| crystal | symmetry | case | method | remark | result |
|---|---|---|---|---|---|
| C₂Zr₃ | R3̄m | B interstitial (Bᵢ) | r²SCAN | for that concentration alone | E_bind (single B interstitial) 1.09 eV |
| Al₂O₆Sr₃ | I4/mmm | - | r²SCAN+U ΔSCF, scaled to measurement | - | estimated lowest 4f→5d absorption energy of Ce³⁺ 1.87 eV |
| Co4GaGe3 | R3 | - | r²SCAN | - | degree of elongation of the equilibrium particle shape 1; flatness of the Wulff construction 1; surface energy weighted by Wulff facet area fractions 1.415 J/m^2; formation energy ΔEf for a 5 nm crystallite 0.051 eV atom⁻¹; Wadell sphericity of the Wulff polyhedron 0.94 |
| Hf₃O₈Sn | P2 | - | r²SCAN, of the electrons alone, at long wavelengths | - | refractive index anisotropy (Δn) 0.069; refractive index (RI) 2.077 |
| BaIn₆Pt | P4/mmm | - | r²SCAN+rVV10 | - | degree of elongation of the equilibrium particle shape 1; flatness of the Wulff construction 1.07; Wulff area fraction of the main facet family 37 %; surface energy weighted by Wulff facet area fractions 0.85 J/m^2; formation energy ΔEf for a 5 nm crystallite -0.355 eV atom⁻¹; Wadell sphericity of the Wulff polyhedron 0.96 |
| As₈BiIn₃O₃₂Y₄ | I4̄2m | - | B3LYP | - | total magnetic moment per atom 0.00 Bohr magnetons per atom |
| Cs₂Mo₃O₁₀ | C2/c | - | r²SCAN+U | - | rigidity modulus 8 GPa; elastic modulus 22 GPa |
| S₄SnY₆ | Cmcm | - | r²SCAN | - | bulk modulus 84 GPa |
| CeCu2Si | Cmcm | (131) surface | r²SCAN | - | H₂O adsorption energy using the regularized-restored SCAN (r²SCAN) functional -0.86 eV; NH₃ adsorption energy using the regularized-restored SCAN (r²SCAN) functional -0.87 eV; E_ads(H₂O) − E_ads(NH₃) (r2SCAN) 0.010 eV |
| LaPt₅ (101̄0) | P6/mmm | - | r²SCAN | - | electron work function 3.26 eV |
| Hf3Ni4Si4 | Immm | - | r²SCAN | - | total magnetic moment per atom 0.00 Bohr magnetons per atom |
| GeTe₆Ti | C2/m | without spin polarization | r²SCAN+rVV10 | - | atomic volume 29.8 Å^3/atom |